formula, symmetry, case, method, remark, result
cubic BaFeO3, Pm-3m, "Cl substitutional on O (ClO), 1 in 24", LDA, doubtful: the result may owe much to the strain of another method's geometry, net μ_spin per cell 30.33 μ_B; largest single-site spin moment (m_max) 2.996 μ_B
InVO4-V, -, "Mn substitutional on vanadium (Mn(V)), 1 in 4", mBJ, -, net μ_spin per cell 2 μ_B; largest single-site spin moment (m_max) 2.325 μ_B
cesium molybdenum fluoride Cs2MoF6, P-3m1, "Ba substitutional on Cs (BaCs), 1 in 6", rVV10, -, net μ_spin per cell 7 μ_B
rubidium manganese sulfide Rb2Mn3S4, Ibam, "neutral missing Mn atom (VMn) (site 2 of 2), 36-atom cell", SOGGA11, not the ground state, net μ_spin per cell 53 μ_B; largest single-site spin moment (m_max) 4.249 μ_B
ordered FrCl0.25Br0.75, Pm-3m, "S substitutional on Br (SBr), 1 in 12", PBEsol, -, net μ_spin per cell 1 μ_B; largest single-site spin moment (m_max) 0.839 μ_B
BaB2PbO6, R-3, "P substitutional on O (PO), 1 in 24", r²SCAN+rVV10, -, net μ_spin per cell 1 μ_B; largest single-site spin moment (m_max) 0.330 μ_B
LuSb2O4Cl, P4/mmm, "neutral missing Cl atom (VCl), 32-atom cell", PBEsol, doubtful, net μ_spin per cell 0.096 μ_B; largest single-site spin moment (m_max) 0.002 μ_B
NdSeF, P4/nmm, "neutral missing Nd atom (VNd), 24-atom cell", r²SCAN, doubtful: the cell isn't fully relaxed, net μ_spin per cell 18.47 μ_B; largest single-site spin moment (m_max) 2.706 μ_B
Sr3Cr2O8, C2, "neutral Sr vacancy (10-fold site), 26-atom cell", HSE06, -, net μ_spin per cell 2 μ_B; largest single-site spin moment (m_max) 0.837 μ_B
β-cristobalite SiO2, I-42d, "Pd substituting for Si, 1 in 16", MN15-L, -, net μ_spin per cell 2 μ_B; largest single-site spin moment (m_max) 0.947 μ_B
LiNbO3-type ZnGeO3, R3c, "As substituting for Ge, 1 in 8", PBEsol+D3(BJ), -, net μ_spin per cell 0.925 μ_B; largest single-site spin moment (m_max) 0.201 μ_B
cubic SrTiO3, Pm-3m, "In substituting for Sr, 1 in 8", PBEsol+U, -, net μ_spin per cell 0.998 μ_B; largest single-site spin moment (m_max) 0.440 μ_B
strontium tin oxide Sr2SnO4, P42/ncm, "Rh substitutional on Sr (RhSr), 1 in 8", vdW-DF2, -, net μ_spin per cell 1 μ_B; largest single-site spin moment (m_max) 0.738 μ_B
stannite Cu2ZnSiS4, I-42m, "Sb substitutional on S (SbS), 1 in 16", PBEsol, doubtful, net μ_spin per cell 0.326 μ_B; largest single-site spin moment (m_max) 0.048 μ_B
Ni2Mo3O8, P63mc, "H substituting for O (next to 2 Mo and 2 Ni), 1 in 16", LDA, "doubtful: the moment doesn't fit the electron count, so bands are partly filled on this k-mesh", net μ_spin per cell 6.671 μ_B; largest single-site spin moment (m_max) 1.388 μ_B
barium strontium titanium oxide BaSr2Ti3O9, P-3m1, "neutral missing O atom (VO) (site 1 of 2), 30-atom cell", r²SCAN, "doubtful: the moment doesn't fit the electron count, so bands are partly filled on this k-mesh", net μ_spin per cell 1.202 μ_B; largest single-site spin moment (m_max) 0.169 μ_B
cesium potassium silver antimonide CsKAgSb, P21/m, "Ge substitutional on Sb (GeSb), 1 in 8", r²SCAN, -, net μ_spin per cell 1 μ_B; largest single-site spin moment (m_max) 0.259 μ_B
epsilon-InSe, -, "Nb substitutional on Se (NbSe) (site 2 of 2), 1 in 16", HSE06, doubtful, net μ_spin per cell 1 μ_B; largest single-site spin moment (m_max) 0.821 μ_B
Cd3Zn5S5Se3, Pm, "Bi substitutional on Se (BiSe) (next to 3 Cd and 1 Zn), 1 in 6", SOGGA11, doubtful, net μ_spin per cell 0.001 μ_B; largest single-site spin moment (m_max) 0.000 μ_B
Mg3Cd5Te8, Pm, "neutral Mg vacancy (site 3 of 3), 32-atom cell", TM, -, net μ_spin per cell 1.989 μ_B; largest single-site spin moment (m_max) 0.313 μ_B
potassium indium phosphide KInP, C2/m, "neutral missing In atom (VIn), 36-atom cell", DSH, doubtful, net μ_spin per cell 1 μ_B
Ca3CoRhO6, R-3c, "Sb substituting for Rh, 1 in 4", PBEsol, -, net μ_spin per cell 14 μ_B; largest single-site spin moment (m_max) 2.621 μ_B
SnZrBr6, R-3, "Se substituting for Br, 1 in 24", PBEsol, "doubtful: the moment doesn't fit the electron count, so bands are partly filled on this k-mesh", net μ_spin per cell 0.737 μ_B; largest single-site spin moment (m_max) 0.162 μ_B
cesium sodium scandium hydride Cs2NaScH6, Fm-3m, "neutral missing H atom (VH), 40-atom cell", r²SCAN, -, net μ_spin per cell 1 μ_B; largest single-site spin moment (m_max) 0.167 μ_B
rubidium copper fluoride Rb2CuF5, P4/mmm, "neutral native Cu interstitial (Cu(i)), 32-atom cell", vdW-DF-cx, -, net μ_spin per cell 0.988 μ_B; largest single-site spin moment (m_max) 0.828 μ_B
InGa2TeSe2, P3m1, "neutral missing Ga atom (VGa) (next to 1 In and 3 Se), 48-atom cell", rVV10, "doubtful: the moment doesn't fit the electron count, so bands are partly filled on this k-mesh", net μ_spin per cell 0.851 μ_B; largest single-site spin moment (m_max) 0.065 μ_B
InFeB2O6, R-3, "Al substitutional on In (AlIn), 1 in 4", r²SCAN+rVV10, not the ground state, net μ_spin per cell 20 μ_B; largest single-site spin moment (m_max) 4.142 μ_B
magnesium titanium oxide MgTiO3, P-1, "neutral missing Ti atom (VTi), 30-atom cell", mTASK, -, net μ_spin per cell 4 μ_B; largest single-site spin moment (m_max) 1.228 μ_B
Ga3Al3N4P2, P-4m2, "C substitutional on P (CP), 1 in 8", r²SCAN+D3(BJ)-ATM, doubtful, net μ_spin per cell 0.329 μ_B; largest single-site spin moment (m_max) 0.066 μ_B
KMo2O2Cl7, C2/c, "F substitutional on Cl (FCl) (site 4 of 4), 1 in 14", r²SCAN, -, net μ_spin per cell 4 μ_B; largest single-site spin moment (m_max) 0.475 μ_B
Ba2RuFeO6, Fm-3m, "N substituting for O, 1 in 24", r²SCAN, "not the ground state; doubtful: the cells may be in different spin or electronic states, so their differences needn't come from the stated change", net μ_spin per cell 29 μ_B
barium bismuth oxide Ba5Bi2O2, P4/mmm, "neutral missing Ba atom (VBa) (13-fold site), 36-atom cell", r²SCAN+rVV10, doubtful, net μ_spin per cell 0.000 μ_B